a single Zn adatom at a B step (with a triangular microfacet) of Rh(111) by transition-state theory on PBEsol (remark: the same calculation in r2SCAN+rVV10 missed its lab check on barriers) => single-path rate of adatom descent at the step via the hopping mechanism at 25 °C 180000 s⁻¹, single-path rate of adatom descent at the step via the hopping mechanism at 100 °C 4.8e+06 s⁻¹, single-path rate of adatom descent at the step via the hopping mechanism at 250 °C 2.1e+08 s⁻¹, single-path rate of adatom descent at the step via the hopping mechanism at 400 °C 1.7e+09 s⁻¹
Mg/Ir(111) (single adatom, B step, triangular microfacet) by transition-state theory on r2SCAN+rVV10 (remark: this method missed its lab check on barriers; the program warned about an electronic state) => single-path rate of adatom descent at the step via the hopping mechanism at 25 °C 310000 s⁻¹, single-path rate of adatom descent at the step via the hopping mechanism at 100 °C 8e+06 s⁻¹, single-path rate of adatom descent at the step via the hopping mechanism at 250 °C 3.3e+08 s⁻¹, single-path rate of adatom descent at the step via the hopping mechanism at 400 °C 2.6e+09 s⁻¹
a single Mg adatom at a close-packed step of Ni(100) by transition-state theory on r2SCAN+rVV10 with RPBE's prefactor (remark: this method missed its lab check on barriers) => single-path rate of adatom descent at the step via the hopping mechanism at 25 °C 0.41 s⁻¹, single-path rate of adatom descent at the step via the hopping mechanism at 100 °C 180 s⁻¹, single-path rate of adatom descent at the step via the hopping mechanism at 250 °C 180000 s⁻¹, single-path rate of adatom descent at the step via the hopping mechanism at 400 °C 8.2e+06 s⁻¹
single Mg adatom at a B-type step on Mg(0001) by transition-state theory on r2SCAN+rVV10 (remark: this method missed its lab check on barriers) => single-path rate of adatom descent at the step via the hopping mechanism at 25 °C 1.3e+10 s⁻¹, single-path rate of adatom descent at the step via the hopping mechanism at 100 °C 3.5e+10 s⁻¹